DFT results

crystal & space group & method & result \\
\hline
monoclinic AgBr$_8$Ce$_2$ & C2/m & r2SCAN+rVV10 & band center ε_4p − E$_F$ of occupied Br states -2.58 eV \\
CsCoRhCl6 & C2 & r2SCAN+U+rVV10 & valence-band hole effective mass at an angle of 6° to the reciprocal axis a* 4.3 mₑ; effective mass of holes in the b direction 6.6 mₑ; hole mass 6° off the c-axis 15 mₑ \\
Hf6PtAl2 & P-62m & r2SCAN & color coordinate L* 76; a* value -1; b* (CIELAB color) -3; CIELAB chroma C* 4 \\
Sc6Ru5 & Immm & r2SCAN & real part of the dielectric function at 633 nm 2.9; optical dielectric constant (imaginary part, 633 nm) 13 \\
monoclinic Ag$_4$Ca$_3$Ga$_2$ & C2/m & r2SCAN & principal component of the electric field gradient at the gallium site 8.11 ×10²¹ V/m²; Ga-site field-gradient asymmetry parameter 0.36; absolute value of eQV_zz/h at the gallium nucleus 33.5 MHz; highest Ga NQR frequency 17.1 MHz \\
MnNbO4 & I-4m2 & r2SCAN+U & ratio of absorption cross-section to particle volume for a small sphere suspended in water at wavelengths of 400 to 700 nm 4.9 μm²/μm³; ratio of absorption cross-section to particle volume for a small sphere suspended in water at wavelengths of 700 to 1350 nm 3.8 μm²/μm³ \\
monoclinic GaO$_6$PdTe & C2/c & r2SCAN shifted to the HSE06 gap & computed absorption onset relative to the band gap 0.03 eV; direct absorption onset at α = 10 μm⁻¹ 2.10 eV; α at 589 nm (direct transitions only) 11 per μm; limiting efficiency of a 0.5-micrometre-thick solar cell based on the direct absorption spectrum 29.1 % \\
hexagonal BaS$_2$Sr & P6$_3$/mmc & r2SCAN+rVV10 & principal component of the electric field gradient at the barium site -9.29 ×10²¹ V/m²; Ba-site field-gradient asymmetry parameter 0.00; absolute value of eQV_zz/h at the barium nucleus 53.0 MHz; highest Ba NQR frequency 26.5 MHz; principal component of the electric field gradient at the strontium site 0.58 ×10²¹ V/m²; Sr-site field-gradient asymmetry parameter 0.00 \\